{"compound": "Ga5P4As", "space_group": "R3m", "method": "DFT-LDA", "atomic volume [Å3/atom]": 20.2}
{"compound": "Pb2Ru", "space_group": "I4/mcm", "system": "at 1.5 GPa", "method": "r2SCAN meta-GGA", "minimum optical phonon frequency ω_min at the Γ point (imaginary modes negative) [1/cm]": 49.50}
{"compound": "GaAgTeS", "space_group": "I212121", "method": "PET-OMAD-S+D3(BJ) (machine-learned potential)", "frequency of the highest optical mode at Γ in the computed cell [1/cm]": 332.2, "energy relative to the composition-weighted average of AgGaS2 and AgGaTe2 in their I-42d forms [meV per atom]": 26.64}
{"compound": "GaIn4As3Sb2", "space_group": "R3m", "method": "DFT (PBEsol)", "minimum optical phonon frequency ω_min at the Γ point (imaginary modes negative) [1/cm]": 25.81}
{"compound": "TaSc2LiO6", "space_group": "R3", "system": "(0001) biaxial strain, ε = +2.25%", "method": "DD-RSH-CAM+SOC", "computed bandgap [eV]": 7.37}
{"compound": "ordered Ge1.5Si1.5C", "space_group": "Pmm2", "system": "at 1.5 GPa", "method": "r2SCAN meta-GGA", "longest Si bond length in the first coordination shell [Å]": 2.310, "volume change [%]": -1.203}
{"compound": "Sc2CS", "space_group": "I-42d", "method": "DFT (PBEsol)", "harmonic mean of the directional hole effective masses [m₀]": 0.459}
{"compound": "GaIn2Y2N5", "space_group": "R-3m", "method": "r2SCAN+rVV10", "harmonic mean of the directional hole effective masses [m₀]": 0.672}